{"compound": "α-quartz silicon dioxide", "space_group": "P3₂21", "system": "N–vacancy complex (N_O–V_O)", "method": "HSE06", "association energy (E_F at midgap, positive if bound) [eV]": 0.15, "association energy (E_F at the CBM, positive if bound) [eV]": 0.10}
{"compound": "CrFe₃B₂", "space_group": "Fmm2", "method": "r2SCAN + spin-orbit coupling", "Cr orbital moment for magnetization along the a axis [μ_B]": 0.013, "orbital magnetic moment of chromium with spins along c [μ_B]": 0.020}
{"compound": "CaCuRhO₄", "space_group": "C2/c", "method": "r2SCAN+U", "principal EFG component V_zz at the Ca site [×10²¹ V/m²]": 4.06, "EFG asymmetry (Ca)": 0.46, "absolute value of the nuclear quadrupole coupling constant of calcium [MHz]": 4.00, "highest ν_NQR(Ca) [MHz]": 0.840, "principal EFG component V_zz at the Cu site [×10²¹ V/m²]": -10.0, "EFG asymmetry (Cu)": 0.39}
{"compound": "MgMnV₂O₆", "space_group": "C2/c", "method": "r2SCAN + spin-orbit coupling", "magnetic anisotropy constant K [MJ/m³]": 0.079, "magnetic anisotropy ΔE [meV per magnetic atom]": 0.019}
{"compound": "Bi₂GeTe₄(0001) (R3̄m)/LaN(100) (Fm3̄m) interface", "method": "r2SCAN+rVV10 with HSE06 band edges", "conduction band step from LaN to Bi₂GeTe₄ [eV]": -0.66}
{"compound": "a-SiLaON (29.3 at.% Si, 6.9 at.% La, 53.6 at.% O and 10.2 at.% N)", "method": "r2SCAN+U with HSE06's shift", "remark": "a learned potential made the glass", "calculated E_Tauc [eV]": 5.077, "refractive index at 633 nm": 1.688}
{"compound": "BaCrN3", "space_group": "P21/m", "method": "r2SCAN + spin-orbit coupling", "μ_orb of Cr (spins ∥ [103]) [μ_B]": -0.009, "m_L(Cr) with the spin axis along [1 0 0.02] [μ_B]": -0.012}
{"compound": "AgMnAuO₄", "space_group": "Imma", "method": "r2SCAN + spin-orbit coupling", "magnetic anisotropy constant K [MJ/m³]": 0.081, "magnetic anisotropy ΔE [meV per magnetic atom]": 0.045}
{"compound": "LaAu2Zn6", "space_group": "P4/mmm", "system": "197Au Mössbauer spectrum", "method": "r2SCAN", "electric quadrupole splitting at the gold nucleus [mm/s]": -1.19, "principal EFG component V_zz at the Au site [×10²¹ V/m²]": -11.2, "EFG asymmetry (Au)": 0.00}
{"compound": "GaAl4P5", "space_group": "Imm2", "method": "r2SCAN", "m_pol (holes) [mₑ]": 0.59}
{"compound": "Ta4FeGa", "space_group": "P4/mcc", "method": "r2SCAN + spin-orbit coupling", "Ta orbital moment for magnetization along the a axis [μ_B]": 0.011}
{"compound": "SrZnSb2", "space_group": "Pnma", "method": "r2SCAN + spin-orbit coupling", "remark": "The undoped crystal's own electrons and holes change the coefficient by 10 μV/K or more up to 10²⁰ per cm³ at 300 K, up to 10²⁰ at 600 K and up to 10²¹ at 900 K, and the second set's often at heavier doping and lower temperature too. Those values, of which some even have their sign reversed, hang on the overlap, and on giving electrons and holes the same relaxation time. r2SCAN can close a real gap", "intrinsic S_aa(300 K) [μV/K]": -27, "intrinsic S_aa(600 K) [μV/K]": -40, "intrinsic S_aa(900 K) [μV/K]": -38, "intrinsic S_bb(300 K) [μV/K]": 75, "intrinsic S_bb(600 K) [μV/K]": -21, "intrinsic S_bb(900 K) [μV/K]": -64}
{"compound": "calcium zirconium oxide (CaZrO₃)", "space_group": "R3c", "method": "r2SCAN", "conduction-band polaron mass [mₑ]": 7.7, "m_pol (holes) [mₑ]": 14}
{"compound": "Mg₃Au₂Ga₂", "space_group": "Cmmm", "system": "Mössbauer signal from 197Au nuclei", "method": "r2SCAN", "electric quadrupole splitting at the gold nucleus [mm/s]": -0.82, "principal EFG component V_zz at the Au site [×10²¹ V/m²]": -7.68, "EFG asymmetry (Au)": 0.15}
{"compound": "FePt6Au", "space_group": "P4/mmm", "method": "r2SCAN", "principal EFG component V_zz at the Au site [×10²¹ V/m²]": 3.87, "EFG asymmetry (Au)": 0.00, "absolute value of the nuclear quadrupole coupling constant of gold [MHz]": 51.2, "highest ν_NQR(Au) [MHz]": 25.6}
{"compound": "CH₄LiO₃P", "space_group": "P2₁/c", "system": "negative charge carriers (e⁻)", "method": "r2SCAN + spin-orbit coupling", "900 K Seebeck coefficient when doped to 1e+21 carriers per cubic centimeter [μV/K]": -46}
{"compound": "YZrIrO₆", "space_group": "P3̄1c", "method": "r2SCAN", "principal EFG component V_zz at the Ir site [×10²¹ V/m²]": 19.7, "EFG asymmetry (Ir)": 0.25, "absolute value of the nuclear quadrupole coupling constant of iridium [MHz]": 389, "highest ν_NQR(Ir) [MHz]": 197}
{"compound": "BaAgSb", "space_group": "P6₃/mmc", "method": "GW (G0W0@HSE06)", "calculated band gap [eV]": 0.75}
{"compound": "LiNbO3-type ZnGeO3", "space_group": "R3c", "system": "Al on Zn's site, in the growth that favours it most", "method": "r2SCAN with HSE06 band edges", "remark": "further charges may be stable", "defect formation energy with E_F halfway between the VBM and CBM [eV]": -0.87}
{"compound": "C₂₀H₁₈Fe₃N₄O₁₈", "space_group": "P1̄", "method": "r2SCAN+rVV10 shifted to the HSE06 gap", "refractive index at 589 nm": 1.58}
{"compound": "scheelite-type sodium rhenate(VII)", "system": "at 300 kelvin", "method": "r2SCAN", "coherences' conductivity κ_C as a percentage of total lattice thermal conductivity": 24}
{"compound": "Ga₃AlN₄", "space_group": "Cm", "system": "Ga self-interstitial", "method": "r2SCAN with HSE06 band edges", "charge-state transition level (3+/+) referenced to the VBM [eV]": 2.51, "charge-state transition level (3+/+) under the CBM [eV]": 1.22}
{"compound": "Ni₃Ir", "space_group": "Pnma", "method": "r2SCAN + spin-orbit coupling", "μ_orb of Ir (spins ∥ b) [μ_B]": 0.036, "orbital magnetic moment of iridium with spins along c [μ_B]": 0.078}
{"compound": "MnAuTe₄", "space_group": "P2/m", "method": "r2SCAN + spin-orbit coupling", "m_L(Mn) with the spin axis along [1 0 0.81] [μ_B]": 0.056, "m_L(Au) with the spin axis along [1 0 0.81] [μ_B]": 0.009}